Computed values

Q: What does r2SCAN+rVV10 give for SiH3(NMe2) adsorbed on Ge(100)-(2×1), with one H on each dimer atom (coverage 0.78 per nm², intact)?
A: The nearest nonbonded approach of adsorbate Si to surface H is 2.92 angstrom.

Q: What does r2SCAN+rVV10 give for trisilylamine adsorbed on Si(111), with one H on each top Si atom (coverage 0.87 per nm², intact)?
A: The nearest nonbonded approach of adsorbate Si to surface H is 3.08 angstrom.

Q: What does r2SCAN+rVV10 give for SiF4 on H-terminated 4H-SiC(0001), all top-layer Si dangling bonds capped by H (undissociated, 1.02 molecules/nm²)?
A: The nearest nonbonded approach of adsorbate Si to surface H is 2.83 angstrom and the largest change in Si–F bond distance upon adsorption is 0.001 angstrom.

Q: What does r2SCAN+rVV10 give for SiPh(OMe)3 adsorbed on Si0.5Ge0.5(100)-(2×1), with one H on each dimer atom (undissociated, 0.41 molecules/nm²) (remark: one random arrangement of the alloy)?
A: The nearest nonbonded approach of adsorbate Si to surface H is 2.97 angstrom.